Computed values

orthorhombic tantalum monophosphide (No. 62) by PBEsol -> DOS within ~0.2 eV of EF 0.313 states/eV per atom